Calculated properties

1. MoPt₃Ru₃Ta [P6̄m2], substitutional nickel impurity at the ruthenium site, 1 in every 9 substituted: r2SCAN+rVV10 (remark: doubtful: it includes the strain energy of another functional's geometry) substitution energy 0.11 eV
2. AlBa₂O₆Sb [Fm3̄m], substitutional cadmium impurity at the aluminum site, 1 in every 4 substituted: LDA (remark: doubtful: it includes the strain energy of another functional's geometry) substitution energy 6.84 eV
3. ordered Si₀.₅Ge₀.₂₅Sn₀.₂₅ [Pmm2], substitutional bismuth impurity at the tin site (next to 2 Ge and 2 Sn), 1 in every 8 substituted: PBEsol substitution energy 0.77 eV
4. pyrochlore Ge₂Lu₂O₇, substitutional aluminum impurity at the germanium site, 1 in every 8 substituted: rev-vdW-DF2 (remark: doubtful: it includes the strain energy of another functional's geometry) substitution energy -1.93 eV
5. S₆Se₂Sn₃Ti [C2], substitutional iodine impurity at the selenium site, 1 in every 4 substituted: SCAN+rVV10 (remark: doubtful: it includes the strain energy of another functional's geometry) substitution energy -0.26 eV
6. SiGe [Pmmn], Bi substituting for Si, 1 in 16: PBEsol substitution energy 1.33 eV
7. ClH₂LiO [Pmma], substitutional fluorine impurity at the oxygen site, 1 in every 8 substituted: BEEF-vdW (remark: doubtful: it includes the strain energy of another functional's geometry) substitution energy 4.24 eV
8. Ag₂P₄Sr₃Zn₂ [P3̄m1], substitutional antimony impurity at the phosphorus site (3-fold site), 1 in every 12 substituted: r²SCAN substitution energy 0.67 eV
9. AuBiCs₂ [Cmcm], substitutional tellurium impurity at the bismuth site, 1 in every 8 substituted: PBEsol substitution energy -0.40 eV
10. HK₂S₄SbZn [P1̄], substitutional barium impurity at the potassium site (9-fold site), 1 in every 8 substituted: PBEsol substitution energy -0.81 eV
11. α-B₂Mo [P6/mmm], substitutional zinc impurity at the molybdenum site, 1 in every 8 substituted: PBEsol substitution energy 1.91 eV
12. InS [Pnnm], substitutional nickel impurity at the sulfur site, 1 in every 16 substituted: PBEsol (remark: doubtful: it relaxed to a cell whose proportions differ from the given one's by over 8%) substitution energy 2.49 eV
13. La₃Sb₅Ti [P6₃/mcm], substitutional hafnium impurity at the titanium site, 1 in every 4 substituted: SG4 (remark: doubtful: it includes the strain energy of another functional's geometry) substitution energy -0.18 eV
14. hexagonal O₃Y₂ [P3̄m1], substitutional erbium impurity at the yttrium site, 1 in every 12 substituted: SevenNet-0 (machine-learned potential) substitution energy -0.21 eV
15. ZrTi5NbN7 [Cm], P substituting for N (site 1 of 7), 1 in 21: MACE-MPA-0 (machine-learned potential) substitution energy 2.15 eV
16. S₃Zr [P2₁/m], substitutional nickel impurity at the zirconium site, 1 in every 8 substituted: rVV10 substitution energy 5.55 eV
17. Ga₂NP [Cm], substitutional cadmium impurity at the gallium site (site 1 of 6), 1 in every 12 substituted: BEEF-vdW (remark: doubtful: it includes the strain energy of another functional's geometry) substitution energy 1.45 eV
18. O₇Sn₂Sr₃ [Cmcm], substitutional gold impurity at the tin site, 1 in every 4 substituted: r²SCAN (remark: doubtful: the cell's symmetry or starting geometry may have kept it from a lower structure) substitution energy 6.52 eV
19. Hf₂O₉Pb₃Sn [P3m1], substitutional antimony impurity at the lead site (site 3 of 3), 1 in every 9 substituted: r2SCAN+rVV10 substitution energy 2.60 eV
20. V2Si2O7 [Fd-3m], N substituting for O (next to 2 Si), 1 in 28: HSE06 (remark: doubtful: it includes the strain energy of another functional's geometry) substitution energy 4.29 eV
21. AuIr₂Zn₃ [C2/m], substitutional indium impurity at the zinc site (8-fold site), 1 in every 12 substituted: optPBE-vdW (remark: doubtful: it includes the strain energy of another functional's geometry) substitution energy 0.70 eV
22. Ag₃Bi₂CsRb₂ [R3̄m], substitutional platinum impurity at the silver site, 1 in every 12 substituted: vdW-DF-cx (remark: doubtful: it includes the strain energy of another functional's geometry) substitution energy 0.64 eV
23. Ga3AlN2P2 [Amm2], B substituting for Al, 1 in 4: PBEsol substitution energy 1.99 eV
24. CHf₂Sb [R3̄m], substitutional silicon impurity at the antimony site, 1 in every 7 substituted: MS1 substitution energy 0.41 eV